trigonal In-Al compound InAl2(10-10) in P-3m1, thickness t = 13.3 Å
functional: DFT-PBE
mean distance to the nearest neighbour: 2.859 Å
distance between the film's outermost nuclei: 12.06 Å
shortest distance between two atoms: 2.720 Å

orthorhombic Nb-W-Mo compound NbW2Mo2(0 1 0) in Fmm2, thickness t = 6.7 Å
functional: DFT-PBEsol
mean distance to the nearest neighbour: 2.685 Å
distance between the film's outermost nuclei: 4.648 Å
shortest distance between two atoms: 2.658 Å